Q: What does WC give for Sr2MgSe3 [Immm]?
A: The hole effective mass mh* harmonically averaged over directions is 0.390 mₑ.

Task: estimate the PET-OMAD-S (machine-learned potential) result for Hf2GaC [R3m].
Answer: G_VRH 82.22 GPa, E_VRH 203.7 GPa, elastic stiffness constant C11 251.5 GPa, elastic stiffness constant C12 73.68 GPa, elastic stiffness constant C13 75.26 GPa and elastic stiffness constant C33 220.0 GPa

Q: What does SevenNet-0 (machine-learned potential) give for CuLi3F6 [R3]?
A: The ΔHf is -2.31 eV per atom.

Q: What does r²SCAN give for Pd8CuAg [P4/m]?
A: The density ρ is 11.45 g cm⁻³, the mean nearest-neighbour (NN) spacing is 2.710 angstrom, the unit-cell parameter a is 6.191 angstrom, the lattice parameter c is 3.870 angstrom and the mean bond length between the Pd site and its 12 nearest neighbours is 2.759 angstrom.